Calculated properties

Calculations on a complex of vanadium substituting for silicon and a missing carbon atom in 4H-SiC (4H polytype, charge -2, spin 1/2, on the hexagonal site of C and the quasi-cubic site of Si, about Cs symmetry, nucleus: V with 3 C at 2.12 to 2.26 Å and 3 Si at 2.49 to 2.59 Å, part of the defect and with the most spin) with PBEsol on HSE06 geometries (remark: transition-metal guests' couplings missed their lab check; the orbital term is left out, and may be large) yield an isotropic ⁵¹V hyperfine coupling a of -73.5 MHz and an axial ⁵¹V hyperfine coupling b (A∥ = a + 2b) of -67.3 MHz.